According to DFT (r2SCAN), TiMoRe2 (Fm-3m) has a total magnetic moment per atom of 0.00 μB per atom.

According to r²SCAN+rVV10, ZnMg₂As₂ (P3m1, #156) has a D_calc of 4.44 g cm⁻³, an E_hull (compound itself excluded from the hull) of 4 meV atom⁻¹ and an E_coh per atom of 2.89 eV/atom.

At the DFT (r2SCAN) level, Ga₂Cu₁₃ (C2/m, #12) shows a D_calc of 9.04 g cm⁻³, an E_hull (compound itself excluded from the hull) of 5 meV atom⁻¹, an E_coh per atom of 3.81 eV/atom and a density of states at the Fermi energy of 0.279 per eV per atom.

According to DFT (r2SCAN), ScNi4Ag (F-43m) has a formation energy per atom of -0.27 eV/atom.